We ran PBEsol on RuRhCo2 (space group Cmmm) (+1.6% biaxial strain in the (001) plane) and found that its maximum distance from Co to its first-shell neighbors is 2.626 angstrom and its out-of-plane strain normal to (001) is -0.970 %.
When Co4GeSi3 (space group P21, #4) (10 GPa) is calculated with PBE, the maximum distance from Co to its first-shell neighbors is 2.776 angstrom and the relative volume change is -4.314 %.
When the cobalt nickel oxide CoNiO2 (space group P2/m, #10) (under biaxial strain of -2.4% in the (001) plane) is calculated with LDA, the maximum distance from Co to its first-shell neighbors is 2.096 angstrom and the out-of-plane strain normal to (001) is 2.283 %.
We ran PBE on W2CoNi intermetallic (space group Pmmm, #47) (under biaxial strain of +0.75% in the (001) plane) and found that its maximum distance from Co to its first-shell neighbors is 2.690 angstrom and its out-of-plane strain normal to (001) is -0.447 %.
We ran PBEsol on Ta4Co6RhCu intermetallic (space group Cm, #8) (under biaxial strain of -0.8% in the (100) plane) and found that its maximum distance from Co to its first-shell neighbors is 2.920 angstrom and its out-of-plane strain normal to (100) is 0.688 %.
When VCoSi (space group Pnma) (-3% biaxial strain in the (001) plane) is calculated with PBEsol, the maximum distance from Co to its first-shell neighbors is 2.258 angstrom and the out-of-plane strain normal to (001) is 2.479 %.
When the chromium platinum cobalt oxide CrPt2CoO4 (space group P-1, #2) (under biaxial strain of +1.6% in the (010) plane) is calculated with PBEsol, the maximum distance from Co to its first-shell neighbors is 1.920 angstrom and the out-of-plane strain normal to (010) is -1.754 %.
We ran PBE on Fe7Co6Ni intermetallic (space group P2/m, #10) (under biaxial strain of +0.5% in the (001) plane) and found that its maximum distance from Co to its first-shell neighbors is 2.480 angstrom and its out-of-plane strain normal to (001) is -0.526 %.